{"compound": "MgSn5O6", "space_group": "P4mm", "method": "rSCAN", "directional harmonic mean hole mass ⟨1/mh*⟩⁻¹ [m₀]": 1.198}